First-principles data

BaCO3 (R3m), +0.5% biaxial strain in the (0001) plane | HSEsol | calculated bandgap energy: 6.36 eV
SiS2 (P42/mnm) | hybrid DFT (HSE06) | calculated bandgap energy: 0.87 eV
ZrPt2Se3Te3 (P3m1) | HSE06+D3(BJ) | calculated bandgap energy: 0.00 eV
CaGe2Te3 (Immm) | hybrid DFT (HSE06) | calculated bandgap energy: 1.08 eV